LDA run on SnGe3O8 (C2/m), +1% uniaxial strain along [001] finished: lattice constant a = 8.840 Å, unit-cell edge length b = 5.905 Å, lattice constant c = 4.530 Å, density = 6.526 g/cm3, mean nearest-neighbour (NN) spacing = 1.895 Å, shortest Sn–neighbor distance in the first coordination shell = 2.011 Å
PBEsol run on W4CoNi (R-3m), at 3 GPa finished: lattice constant a = 4.204 Å, lattice constant c = 17.97 Å, density = 15.45 g/cm3, mean nearest-neighbour (NN) spacing = 2.377 Å, shortest W–neighbor distance in the first coordination shell = 2.365 Å, maximum distance from W to its first-shell neighbors = 2.998 Å
PBE run on cubic BaMoO3, at 15 GPa finished: lattice constant a = 3.964 Å, density = 7.499 g/cm3, mean nearest-neighbour (NN) spacing = 2.146 Å, shortest Mo–neighbor distance in the first coordination shell = 1.982 Å, maximum distance from Mo to its first-shell neighbors = 1.982 Å, ΔV/V0 = -6.939 %; vs experiment: BaMoO3 (cubic perovskite, Pm-3m) at ambient pressure: density 7.08 g/cm³ (theoretical density); BaMoO3 (perovskite type, Pm-3m) at ambient pressure: a = 4.04 Å
r²SCAN+D3(BJ) run on WMoS2Se2 (P-3m1), +1% uniaxial strain along [1-100] finished: lattice constant a = 3.256 Å, lattice constant c = 25.38 Å, density = 7.197 g/cm3, mean nearest-neighbour (NN) spacing = 2.447 Å, shortest Mo–neighbor distance in the first coordination shell = 2.408 Å, maximum distance from Mo to its first-shell neighbors = 2.527 Å
PBEsol run on In2PAs (Pmm2), +1.5% biaxial strain in the (001) plane finished: lattice constant a = 4.298 Å, unit-cell edge length b = 4.298 Å, lattice constant c = 17.62 Å, density = 5.135 g/cm3, mean nearest-neighbour (NN) spacing = 2.593 Å, shortest P–neighbor distance in the first coordination shell = 2.573 Å
PBE run on ZrSiC2 (P6_3mc), -0.75% biaxial strain in the (0001) plane finished: lattice constant a = 3.289 Å, lattice constant c = 11.35 Å, density = 4.479 g/cm3, mean nearest-neighbour (NN) spacing = 1.979 Å, shortest Si–neighbor distance in the first coordination shell = 1.907 Å, maximum distance from Si to its first-shell neighbors = 1.981 Å
PBE run on WAlN2 (P3m1), -1.5% biaxial strain in the (0001) plane finished: lattice constant a = 2.952 Å, lattice constant c = 5.850 Å, density = 8.982 g/cm3, mean nearest-neighbour (NN) spacing = 1.898 Å, shortest Al–neighbor distance in the first coordination shell = 1.838 Å, maximum distance from Al to its first-shell neighbors = 1.877 Å
PBEsol run on 18R-zinc sulfide (R3m) finished: lattice constant a = 3.787 Å, lattice constant c = 55.76 Å, density = 4.205 g/cm3, mean nearest-neighbour (NN) spacing = 2.320 Å, shortest Zn–neighbor distance in the first coordination shell = 2.319 Å, maximum distance from Zn to its first-shell neighbors = 2.325 Å; vs experiment: a = 3.82, c = 46.8 Å (15R, hexagonal axes); ZnS (wurtzite, P63mc): density 4.09 g/cm³ (natural mineral)
r²SCAN+D3(BJ) run on W4S3Se4Te (Cm), +1.6% uniaxial strain along [010] finished: lattice constant a = 26.71 Å, unit-cell edge length b = 3.329 Å, lattice constant c = 5.646 Å, density = 8.621 g/cm3, mean nearest-neighbour (NN) spacing = 2.471 Å, shortest Te–neighbor distance in the first coordination shell = 2.693 Å
PBE run on InCu7O4 (C2/m) finished: lattice constant a = 6.402 Å, unit-cell edge length b = 6.040 Å, lattice constant c = 9.216 Å, density = 5.894 g/cm3, mean nearest-neighbour (NN) spacing = 1.907 Å, ∠(a, c) of the conventional cell = 99.60 deg
PBEsol run on Co3Ni3Cu2 (Pmm2) finished: lattice constant a = 2.437 Å, unit-cell edge length b = 4.886 Å, lattice constant c = 7.135 Å, density = 9.381 g/cm3, mean nearest-neighbour (NN) spacing = 2.435 Å, shortest Cu–neighbor distance in the first coordination shell = 2.437 Å
PBE+U run on Ba3Gd2Al5Sn (P-6m2) finished: lattice constant a = 5.906 Å, lattice constant c = 10.73 Å